Computed values

* ReAg2Cl6 [R-3], 2D form, 2 monolayers: HSE06@PBE electron affinity χ 4.7 eV
* (100) Ge5Si surface [I-4m2], H-passivated thin film, t = 6.1 Å: PBE0@PBE electron affinity χ 2.7 eV
* SiGe [Ama2], (010) surface, 11.1 Å film, hydrogen-capped: PBEsol electron affinity χ 3.7 eV
* CuTe2I [P21/c], (110) surface, 8.0 Å film: PBEsol electron affinity χ 5.0 eV
* Hg2SiO4 [Fddd], sheet, 2 layers: LDA electron affinity χ 4.5 eV
* (11-20) CdSnSeTe surface [R3m], film thickness 4.3 Å: PBEsol electron affinity χ 3.7 eV
* Te8S [C2], (100) surface, 7.4 Å film: PBE electron affinity χ 3.9 eV
* (10-10) wurtzite zinc(II) selenide surface [P63mc], film thickness 10.3 Å: HSE06@PBE electron affinity χ 3.6 eV; vs expt.: ZnSe (F-43m): electron affinity = 3.9 eV
* rock-salt SrO [Fm-3m], (001) surface, 7.8 Å film: r2SCAN electron affinity χ 0.9 eV; vs expt.: SrO (Fm-3m): electron affinity = 1 eV
* HfO2, (001) film, about 8 Å thick: PBE electron affinity χ 3.0 eV
* HfSTe, sheet, under +2.4% of biaxial strain in its plane: PBEsol electron affinity χ 4.7 eV
* 2H β-gallium(II) selenide, 2D form, 4 monolayers: PBE+D4 electron affinity χ 4.2 eV; vs expt.: GaSe (phase not stated): electron affinity = 3.35 eV
* CdZrCSe [P3m1], (11-20) surface, 4.0 Å film: LDA electron affinity χ 3.0 eV
* KTlCl2 [P-3m1], (10-10) surface, 3.7 Å film: LDA electron affinity χ 2.8 eV
* BeCl2 (beryllium dichloride) [P-3m1], 2D form, 1-layer slab: rSCAN electron affinity χ 1.6 eV
* Si2As2O [Cmc21], (010) surface, 12.6 Å film: PBE electron affinity χ 4.6 eV
* As [Cmce], sheet, 2 layers: LDA electron affinity χ 4.4 eV
* (010) ordered Al0.25Ga0.75N surface [Cm], film thickness 4.7 Å: r2SCAN electron affinity χ 3.8 eV
* Ba2CdAs2 [Cmc21], (100) surface, 6.8 Å film: PBE electron affinity χ 2.7 eV
* (11-20) AlBAs2 surface [R3m], film thickness 16.7 Å: LDA electron affinity χ 4.6 eV
* MgTe (magnesium telluride), (11-20) slab, roughly 9 Å in thickness, outermost Te sites occupied by Se: PW91 electron affinity χ 3.3 eV
* HfTiS2Se2 [Pm], 2D form, 1-layer slab: r2SCAN+rVV10 electron affinity χ 5.5 eV
* WSe2 (tungsten(IV) selenide), gallium incorporated on the tungsten sublattice in a sheet, 1 of 12 replaced: HSE06 (remark: doubtful: the run may have ended in a false, metastable or unconverged electronic or spin state) electron affinity χ 4.8 eV
* (11-20) ordered Hg0.5Cd0.5Se surface [P3m1], film thickness 4.4 Å: PBE+D4 electron affinity χ 3.8 eV
* behierite (BTaO4), (110)-oriented surface, film thickness 13.2 Å: HSE06@PBE electron affinity χ 3.9 eV
* InGaZnO4 [R3m], (11-20) surface, 8.4 Å film: r2SCAN electron affinity χ 4.3 eV
* (11-20) ordered AlP0.5As0.5 surface [R3m], film thickness 9.9 Å: PBEsol+D3(BJ) electron affinity χ 4.7 eV
* ordered Sn0.5Ge0.5Se2 [P2/m], 2D form, 1-layer slab: LDA electron affinity χ 5.8 eV
* ordered SnSe0.5S1.5, neutral sulfur vacancy in a sheet, 36-atom host supercell: LDA (remark: doubtful) electron affinity χ 5.5 eV
* (0001) trigonal tellurium surface, film thickness 11.9 Å: PBE electron affinity χ 5.3 eV; vs expt.: Te (hexagonal, P3121): electron affinity = 4.44 eV
* (10-10) Cu2GaAlO4 surface [P-3m1], film thickness 7.6 Å: LDA electron affinity χ 4.4 eV
* Ge2CO2 [I-4m2], 2D form, 1-layer slab: HSE06@PBE electron affinity χ 5.4 eV